Computed values

Task: estimate the MACE-MPA-0 (machine-learned potential) result for MnAu4Cd3 (space group #139).
Answer: isotropic shear modulus μ (Hill approximation) 16.46 GPa, E_Hill 46.51 GPa, elastic constant C11 131.6 GPa, elastic constant C12 50.52 GPa, elastic constant C13 86.49 GPa and elastic constant C33 94.00 GPa

Q: What does PET-MAD-S 1.6 (machine-learned potential) give for Ca3MgC4N8 (space group #166)?
A: The isotropic shear modulus μ (Hill approximation) is 26.09 GPa, the E_Hill is 69.76 GPa, the elastic constant C11 is 100.8 GPa, the elastic constant C12 is 33.33 GPa, the elastic constant C13 is 51.42 GPa and the elastic constant C33 is 215.2 GPa.

Task: estimate the MACE-MPA-0 (machine-learned potential) result for Pb3SnHg2Te6 (space group #65).
Answer: isotropic shear modulus μ (Hill approximation) 15.06 GPa, E_Hill 39.62 GPa, ν_VRH 0.316, longitudinal wave velocity of the polycrystalline aggregate 2.651 km/s, S-wave velocity of the polycrystalline material 1.376 km/s and elastic Debye temperature θD 142.7 K

Task: estimate the EAM (force field) result for Ti2Co3Cu2 (space group R3m).
Answer: isotropic shear modulus μ (Hill approximation) 40.70 GPa, E_Hill 109.9 GPa, elastic constant C11 190.3 GPa, elastic constant C12 86.79 GPa, elastic constant C13 78.90 GPa and elastic constant C33 233.1 GPa

Q: What does DFT-PBEsol give for BaCrPO6 (space group #149)?
A: The isotropic shear modulus μ (Hill approximation) is 49.11 GPa, the E_Hill is 130.0 GPa, the elastic constant C11 is 257.6 GPa, the elastic constant C12 is 129.0 GPa, the elastic constant C13 is 60.88 GPa and the elastic constant C33 is 152.4 GPa.

Task: estimate the MACE-MPA-0 (machine-learned potential) result for NiAuSn (space group #139).
Answer: isotropic shear modulus μ (Hill approximation) 19.87 GPa, E_Hill 55.62 GPa, elastic constant C11 122.9 GPa, elastic constant C12 61.92 GPa, elastic constant C13 80.54 GPa and elastic constant C33 151.9 GPa

Task: estimate the MACE-MPA-0 (machine-learned potential) result for FePt2Ni6 (space group #12).
Answer: isotropic shear modulus μ (Hill approximation) 83.96 GPa, E_Hill 223.0 GPa, ν_VRH 0.328, longitudinal wave velocity of the polycrystalline aggregate 5.226 km/s, S-wave velocity of the polycrystalline material 2.643 km/s and elastic Debye temperature θD 382.6 K

Q: What does PET-OMat-S (machine-learned potential) give for Ga7AlN4P4 (space group #156)?
A: The isotropic shear modulus μ (Hill approximation) is 56.18 GPa, the E_Hill is 141.5 GPa, the elastic constant C11 is 166.8 GPa, the elastic constant C12 is 52.77 GPa, the elastic constant C13 is 56.56 GPa and the elastic constant C33 is 227.1 GPa.

Task: estimate the MACE-MPA-0+D3(BJ) (machine-learned potential) result for SrLa2HfO6 (space group #148).
Answer: isotropic shear modulus μ (Hill approximation) 52.13 GPa, E_Hill 131.9 GPa, elastic constant C11 208.4 GPa, elastic constant C12 90.67 GPa, elastic constant C13 36.61 GPa and elastic constant C33 135.8 GPa

Q: What does PET-OMat-S (machine-learned potential) give for Pd3Au2Ga2 (space group #12)?
A: The isotropic shear modulus μ (Hill approximation) is 18.65 GPa, the E_Hill is 52.87 GPa, the ν_VRH is 0.417, the longitudinal wave velocity of the polycrystalline aggregate is 3.289 km/s, the S-wave velocity of the polycrystalline material is 1.240 km/s and the elastic Debye temperature θD is 164.0 K.

Q: What does WC give for Ba6SnO8 (space group #225)?
A: The isotropic shear modulus μ (Hill approximation) is 40.13 GPa, the E_Hill is 103.1 GPa, the elastic constant C11 is 142.7 GPa, the elastic constant C12 is 48.38 GPa and the elastic constant C44 is 36.03 GPa.

Task: estimate the DFT-PBEsol result for Ga2AlP3 (space group #21).
Answer: isotropic shear modulus μ (Hill approximation) 50.26 GPa, E_Hill 126.0 GPa, ν_VRH 0.254, Vickers hardness predicted by an empirical model 7.590 GPa and longitudinal wave velocity of the polycrystalline aggregate 6.554 km/s